Task: estimate the HSE06 hybrid DFT result for Tl(OH)F2 (space group R3m).
Answer: calculated min. direct gap 3.07 eV

Q: What does r2SCAN meta-GGA give for ordered AcGa0.5Al0.5O3 (space group P4/mmm)?
A: The mass per unit volume is 9.04 g/cm³ and the E_hull (compound itself excluded from the hull) is 0 meV atom⁻¹.

Task: estimate the r2SCANh result for Ni9O14 (space group P-1).
Answer: largest local moment 1.60 Bohr magnetons, magnetisation μ_0M 0.00 T and magnetic energy difference ΔE = E_other − E_FM (lowest-energy other order) -5 meV per magnetic atom

Q: What does HSE06 hybrid DFT give for Si11C13 (space group P63cm)?
A: The volume is 10 Å^3/atom.

Q: What does r2SCAN meta-GGA give for Pd3La2O9 (space group I23)?
A: The magnetic moment is 0.0 μ_B/atom.

Task: estimate the r2SCAN meta-GGA result for ordered LiBa0.5Sr0.5GaN2 (space group P2_1).
Answer: magnetic moment 0.0 μ_B/atom

Q: What does r2SCANh give for CuMg31Ti7NbN32 (space group P1)?
A: The calculated energy gap is 1.7 eV.

Task: estimate the r2SCAN meta-GGA result for a neutral missing nitrogen atom in Ta29AsN50 (space group Amm2).
Answer: change in net magnetic moment per vacancy 0.00 Bohr magnetons